DFT results

| formula | case | functional | remark | result |
|---|---|---|---|---|
| α-cristobalite SiO2(101) surface with 4.9 single silanol groups per nm² | band of the Si-O stretch of OH bonded to Si (mixed with the bend of OH bonded to Si; motion of the slab's own bonds; 5 modes per cell) at the reacting site before the step O-H* + InMe3 → O-InMe2* + CH4, 1.6 nm² surface cell | PBEsol | not checked against measurements; rough, from few k-points | infrared intensity (per cell, summed over both in-plane directions) 610 km/mol |
| bare Ir(111) | band of the rock of CH2 bonded to C and Ir (mixed with the skeletal bend at C bonded to three C and Ru; twist of CH2 bonded to C and Ir; one mode per cell) at the reacting site after the step Ru(EtCp)2 → C14H17Ru* + H* (Ru(EtCp)2 dissociates at a C-H bond of an ethyl's CH3), 1.0 nm² cell | rev-vdW-DF2 | not checked against measurements; the product may have lower forms | infrared intensity (per cell, field normal to the surface) 0.0 km/mol |